YZrNi₂ (space group P2₁/m), He interstitial defect (Heᵢ) by r2SCAN meta-GGA → binding energy of one added He atom -1.87 eV, volume that one added He atom takes up 4.8 Å³, change of the cell's net moment with one He atom added 0.00 μB
YNi₂Si (space group Pnma), He interstitial defect (Heᵢ) by r2SCAN meta-GGA → binding energy of one added He atom -2.08 eV, volume that one added He atom takes up 6.0 Å³, change of the cell's net moment with one He atom added 0.00 μB
ZrTi₂Ge (space group P4/mmm), He interstitial defect (Heᵢ) by r2SCAN meta-GGA → binding energy of one added He atom -2.60 eV, volume that one added He atom takes up 5.1 Å³, change of the cell's net moment with one He atom added 0.39 μB
OsAl3 (space group P63/mmc), interstitial He by DFT (PBE) → binding energy of one added He atom -1.54 eV, volume that one added He atom takes up 3.3 Å³, change of the cell's net moment with one He atom added 0.00 μB
Zr₅Ge₃ (space group P6₃/mcm), He interstitial defect (Heᵢ) by r2SCAN meta-GGA → binding energy of one added He atom -2.02 eV, volume that one added He atom takes up 4.7 Å³, change of the cell's net moment with one He atom added 0.00 μB
MgTi3C2 (space group P63/mmc), interstitial He by r2SCAN meta-GGA → binding energy of one added He atom -2.20 eV, volume that one added He atom takes up 4.5 Å³, change of the cell's net moment with one He atom added 0.00 μB
V₃W₃Si₂ (space group R32), He interstitial defect (Heᵢ) by r2SCAN meta-GGA → binding energy of one added He atom -4.27 eV, volume that one added He atom takes up 5.4 Å³, change of the cell's net moment with one He atom added 0.00 μB
Ti₃Nb₂Ge₃ (space group P2₁/m), He interstitial defect (Heᵢ) by r2SCAN meta-GGA → binding energy of one added He atom -2.18 eV, volume that one added He atom takes up 5.9 Å³, change of the cell's net moment with one He atom added 0.00 μB
La₃Ta₂N₆ (space group I4/mmm), He interstitial defect (Heᵢ) by r2SCAN meta-GGA → binding energy of one added He atom -0.93 eV, volume that one added He atom takes up 3.1 Å³, change of the cell's net moment with one He atom added 0.00 μB
La3W2N6 (space group I4/mmm), interstitial He by r2SCAN meta-GGA → binding energy of one added He atom -1.23 eV, volume that one added He atom takes up 2.8 Å³, change of the cell's net moment with one He atom added 0.00 μB
Al₆C₃N₂ (space group R3̄m), He interstitial defect (Heᵢ) by r2SCAN meta-GGA → binding energy of one added He atom -1.78 eV, volume that one added He atom takes up 3.1 Å³, change of the cell's net moment with one He atom added 0.00 μB
Ti₃GaC₂ MAX phase, He interstitial defect (Heᵢ) by r2SCAN meta-GGA → binding energy of one added He atom -1.89 eV, volume that one added He atom takes up 4.9 Å³, change of the cell's net moment with one He atom added 0.00 μB
Ti₄N₅ (space group C2/m), He interstitial defect (Heᵢ) by DFT (PBE) → binding energy of one added He atom -1.08 eV, volume that one added He atom takes up 2.2 Å³, change of the cell's net moment with one He atom added 0.00 μB
Zr₂CuGe₄ (space group Cmcm), He interstitial defect (Heᵢ) by r2SCAN meta-GGA → binding energy of one added He atom -2.73 eV, volume that one added He atom takes up 7.8 Å³, change of the cell's net moment with one He atom added 0.00 μB
Zr₃Nb₂Al₃ (space group P6₃/mcm), He interstitial defect (Heᵢ) by r2SCAN meta-GGA → binding energy of one added He atom -2.14 eV, volume that one added He atom takes up 8.9 Å³, change of the cell's net moment with one He atom added 0.00 μB
V₇W₃Si₆ (space group P6̄2m), He interstitial defect (Heᵢ) by DFT-LDA → binding energy of one added He atom -1.77 eV, volume that one added He atom takes up 2.6 Å³, change of the cell's net moment with one He atom added 0.00 μB
Nb₅Si₃ (space group I4/mcm), He interstitial defect (Heᵢ) by r2SCAN meta-GGA → binding energy of one added He atom -3.52 eV, volume that one added He atom takes up 4.2 Å³, change of the cell's net moment with one He atom added 0.00 μB
Y₄Ti₃WSi₄ (space group P4̄2m), He interstitial defect (Heᵢ) by r2SCAN meta-GGA → binding energy of one added He atom -1.20 eV, volume that one added He atom takes up 4.2 Å³, change of the cell's net moment with one He atom added -0.12 μB
Nb₄VSi₃ (space group P3̄1m), He interstitial defect (Heᵢ) by r2SCAN meta-GGA → binding energy of one added He atom -2.28 eV, volume that one added He atom takes up 4.3 Å³, change of the cell's net moment with one He atom added 0.00 μB
TiNb₄GaSn₂ (space group I4/mcm), He interstitial defect (Heᵢ) by r2SCAN meta-GGA → binding energy of one added He atom -2.91 eV, volume that one added He atom takes up 5.4 Å³, change of the cell's net moment with one He atom added 0.00 μB
Zr₂AlGe (space group Amm2), He interstitial defect (Heᵢ) by DFT-LDA → binding energy of one added He atom -2.20 eV, volume that one added He atom takes up 3.6 Å³, change of the cell's net moment with one He atom added 0.00 μB
La₃V₂N₆ (space group I4/mmm), He interstitial defect (Heᵢ) by r2SCAN meta-GGA → binding energy of one added He atom -1.19 eV, volume that one added He atom takes up 4.0 Å³, change of the cell's net moment with one He atom added 0.00 μB
Zr₆Nb₂C₇ (space group Fm3̄m), He interstitial defect (Heᵢ) by r2SCAN meta-GGA → binding energy of one added He atom -2.82 eV, volume that one added He atom takes up 3.3 Å³, change of the cell's net moment with one He atom added 0.00 μB